Computed values

With r2SCAN, we obtain for L21 Au2ErIn a highest phonon frequency of 136 cm-1, a mean phonon frequency of 80 cm-1, a Debye temperature of the mean phonon frequency of 154 K, a widest phonon gap of 0 cm-1, a zero point energy of 14.9 meV/atom and an isochoric specific heat at 298 K of 0.145 J/(g K).

Calculations on Ba2S2Se2Si (space group P21/m) with r²SCAN+rVV10 yield a highest phonon frequency of 550 cm-1, a highest longitudinal phonon frequency at gamma of 550 cm-1, a mean phonon frequency of 176 cm-1, a Debye temperature of the mean phonon frequency of 338 K, a widest phonon gap of 99 cm-1 and a zero point energy of 32.8 meV/atom.

With r2SCAN, we obtain for HfO4Zr (space group I41md) a highest phonon frequency of 735 cm-1, a highest longitudinal phonon frequency at gamma of 735 cm-1, a mean phonon frequency of 363 cm-1, a Debye temperature of the mean phonon frequency of 696 K, a widest phonon gap of 0 cm-1 and a zero point energy of 67.4 meV/atom.

With r²SCAN+rVV10, we obtain for C10H20CaN2O8S2 (space group P-1) a highest phonon frequency of 3428 cm-1, a highest longitudinal phonon frequency at gamma of 3428 cm-1, a mean phonon frequency of 1136 cm-1, a Debye temperature of the mean phonon frequency of 2179 K, a widest phonon gap of 1341 cm-1 and a zero point energy of 211.2 meV/atom.

In experiments on Dy2O3 (Mn2O3 type, Ia-3), the Debye temperature is 377.9 K (polycrystal, 298 K, from elastic constants). With r2SCAN, we obtain for monoclinic Dy2O3 (space group C2/m) a highest phonon frequency of 633 cm-1, a highest longitudinal phonon frequency at gamma of 632 cm-1, a mean phonon frequency of 300 cm-1, a Debye temperature of the mean phonon frequency of 576 K, a widest phonon gap of 0 cm-1 and a zero point energy of 55.9 meV/atom.

Calculations on pyrochlore-type La2O7Zr2 with r2SCAN yield a highest phonon frequency of 747 cm-1, a mean phonon frequency of 310 cm-1, a Debye temperature of the mean phonon frequency of 594 K, a widest phonon gap of 96 cm-1, a zero point energy of 57.6 meV/atom and an isochoric specific heat at 298 K of 0.389 J/(g K).

With r2SCAN, we obtain for scheelite-type AsO4Sm a highest phonon frequency of 891 cm-1, a highest longitudinal phonon frequency at gamma of 891 cm-1, a mean phonon frequency of 392 cm-1, a Debye temperature of the mean phonon frequency of 753 K, a widest phonon gap of 221 cm-1 and a zero point energy of 73.0 meV/atom.

Calculations on Al2S3 (space group I41/amd) with r2SCAN yield a highest phonon frequency of 508 cm-1, a highest longitudinal phonon frequency at gamma of 508 cm-1, a mean phonon frequency of 279 cm-1, a Debye temperature of the mean phonon frequency of 535 K, a widest phonon gap of 0 cm-1 and a zero point energy of 51.9 meV/atom.

Calculations on BBaLaS4 (space group P21/m) with r2SCAN yield a highest phonon frequency of 652 cm-1, a highest longitudinal phonon frequency at gamma of 651 cm-1, a mean phonon frequency of 239 cm-1, a Debye temperature of the mean phonon frequency of 458 K, a widest phonon gap of 158 cm-1 and a zero point energy of 44.4 meV/atom.

Calculations on N4Zr3 (space group R-3m) with r2SCAN yield a highest phonon frequency of 788 cm-1, a highest longitudinal phonon frequency at gamma of 773 cm-1, a mean phonon frequency of 370 cm-1, a Debye temperature of the mean phonon frequency of 710 K, a widest phonon gap of 0 cm-1 and a zero point energy of 68.8 meV/atom.

Calculations on O3-NiO2 with r²SCAN+U+rVV10 yield a highest phonon frequency of 705 cm-1, a highest longitudinal phonon frequency at gamma of 699 cm-1, a mean phonon frequency of 481 cm-1, a Debye temperature of the mean phonon frequency of 923 K, a widest phonon gap of 0 cm-1 and a zero point energy of 89.5 meV/atom.

As measured, P2SiZn (I-42d) has a Debye temperature of 445.2 K (calorimetric, extrapolated to 0 K). With r2SCAN, we obtain for chalcopyrite P2SiZn (space group I-42d) a highest phonon frequency of 511 cm-1, a highest longitudinal phonon frequency at gamma of 511 cm-1, a mean phonon frequency of 288 cm-1, a Debye temperature of the mean phonon frequency of 553 K, a widest phonon gap of 62 cm-1 and a zero point energy of 53.6 meV/atom.

With r²SCAN+rVV10, we obtain for ErISe (space group Pmmn) a highest phonon frequency of 229 cm-1, a highest longitudinal phonon frequency at gamma of 229 cm-1, a mean phonon frequency of 109 cm-1, a Debye temperature of the mean phonon frequency of 209 K, a widest phonon gap of 0 cm-1 and a zero point energy of 20.3 meV/atom.

Calculations on F6PtSn (space group C2/m) with r²SCAN+rVV10 yield a highest phonon frequency of 699 cm-1, a highest longitudinal phonon frequency at gamma of 699 cm-1, a mean phonon frequency of 288 cm-1, a Debye temperature of the mean phonon frequency of 553 K, a widest phonon gap of 95 cm-1 and a zero point energy of 53.6 meV/atom.

With r2SCAN, we obtain for Bi2MgO6Ti (space group P1) a highest phonon frequency of 799 cm-1, a highest longitudinal phonon frequency at gamma of 799 cm-1, a mean phonon frequency of 329 cm-1, a Debye temperature of the mean phonon frequency of 632 K, a widest phonon gap of 0 cm-1 and a zero point energy of 61.2 meV/atom.

With r²SCAN+rVV10, we obtain for AlCl4Cs (space group Pnma) a highest phonon frequency of 537 cm-1 and a highest longitudinal phonon frequency at gamma of 537 cm-1.

Calculations on CuIn4S8Sn (space group R3m) with r2SCAN yield a highest phonon frequency of 344 cm-1, a mean phonon frequency of 179 cm-1, a Debye temperature of the mean phonon frequency of 344 K, a widest phonon gap of 8 cm-1, a zero point energy of 33.3 meV/atom and an isochoric specific heat at 298 K of 0.361 J/(g K).

Calculations on AsMnO8Y2 (space group I-4m2) with r²SCAN+U yield a highest phonon frequency of 934 cm-1, a highest longitudinal phonon frequency at gamma of 924 cm-1, a mean phonon frequency of 387 cm-1, a Debye temperature of the mean phonon frequency of 742 K, a widest phonon gap of 254 cm-1 and a zero point energy of 71.9 meV/atom.

With r²SCAN+rVV10, we obtain for HfSe4Ti (space group P2/m) (remark: has imaginary modes; may be too low, without LO-TO splitting) a highest phonon frequency of 291 cm-1.

Calculations on AgLa5S8 (space group I-4) with r2SCAN yield a highest phonon frequency of 300 cm-1 and a highest longitudinal phonon frequency at gamma of 300 cm-1.

Calculations on FMnO (space group P41212) with r²SCAN+U (remark: may be too low, without LO-TO splitting) yield a highest phonon frequency of 668 cm-1.

Calculations on LaMnO4 (space group I41/amd) with r²SCAN+U yield a highest phonon frequency of 897 cm-1, a highest longitudinal phonon frequency at gamma of 890 cm-1, a mean phonon frequency of 353 cm-1, a Debye temperature of the mean phonon frequency of 677 K, a widest phonon gap of 275 cm-1 and a zero point energy of 65.7 meV/atom.

Calculations on Cs3S4Sb (space group Pnma) with r²SCAN+rVV10 yield a highest phonon frequency of 400 cm-1, a highest longitudinal phonon frequency at gamma of 400 cm-1, a mean phonon frequency of 139 cm-1, a Debye temperature of the mean phonon frequency of 267 K, a widest phonon gap of 170 cm-1 and a zero point energy of 25.8 meV/atom.

With r2SCAN, we obtain for Al8Cu4Y (space group I4/mmm) a highest phonon frequency of 388 cm-1, a mean phonon frequency of 220 cm-1, a Debye temperature of the mean phonon frequency of 422 K, a widest phonon gap of 15 cm-1, a zero point energy of 40.9 meV/atom and an isochoric specific heat at 298 K of 0.523 J/(g K).

With r2SCAN, we obtain for BeF6LuRb (space group P21/m) a highest phonon frequency of 921 cm-1, a highest longitudinal phonon frequency at gamma of 921 cm-1, a mean phonon frequency of 306 cm-1, a Debye temperature of the mean phonon frequency of 588 K, a widest phonon gap of 142 cm-1 and a zero point energy of 57.0 meV/atom.

Calculations on Ca2NiTeO6 (space group P21/c) with r²SCAN+U yield a highest phonon frequency of 738 cm-1, a highest longitudinal phonon frequency at gamma of 729 cm-1, a mean phonon frequency of 353 cm-1, a Debye temperature of the mean phonon frequency of 677 K, a widest phonon gap of 50 cm-1 and a zero point energy of 65.6 meV/atom.

Calculations on AuSTe2 (space group P-1) with r²SCAN+rVV10 yield a highest phonon frequency of 258 cm-1.

Calculations on AuLaSn (space group F-43m) with r2SCAN (remark: may be too low, without LO-TO splitting) yield a highest phonon frequency of 149 cm-1.

With r2SCAN, we obtain for Ca2YIrO6 (space group P21/c) (remark: has imaginary modes; may be too low, without LO-TO splitting) a highest phonon frequency of 743 cm-1.

Calculations on GeO14Ti3Y4 (space group R-3m) with r2SCAN yield a highest phonon frequency of 808 cm-1, a mean phonon frequency of 357 cm-1, a Debye temperature of the mean phonon frequency of 684 K, a widest phonon gap of 38 cm-1, a zero point energy of 66.3 meV/atom and an isochoric specific heat at 298 K of 0.528 J/(g K).

Calculations on CuNi2O6Te (space group P1) with r²SCAN+U yield a highest phonon frequency of 719 cm-1, a highest longitudinal phonon frequency at gamma of 719 cm-1, a mean phonon frequency of 363 cm-1, a Debye temperature of the mean phonon frequency of 697 K, a widest phonon gap of 13 cm-1 and a zero point energy of 67.6 meV/atom.

With r2SCAN, we obtain for tetragonal spinel CuO4Rh2 (remark: may be too low, without LO-TO splitting) a highest phonon frequency of 583 cm-1.